LDA gives C9H7N5 in #2 a calculated Eg^dir of 3.719 eV.

rev-vdW-DF2 predicts that LaFCl2 in P63/mmc (+1.6% biaxial strain in the (0001) plane, other dimensions held) (remark: doubtful: two programs disagree under rev-vdW-DF2) has a calculated Eg^dir of 4.332 eV.

HSE06 predicts that InAl3As3P in Amm2 has a calculated Eg^dir of 1.823 eV and a directional harmonic mean hole mass ⟨1/mh*⟩⁻¹ of 0.242 m_e.

DD-RSH-CAM predicts that NaAgSe in Cmme has a calculated Eg^dir of 3.956 eV.